AlMgAc$_3$S$_7$ (P6$_3$), anion: S / r²SCAN / reaction energy for hydrolysis to H$_2$S -0.75 eV per H₂O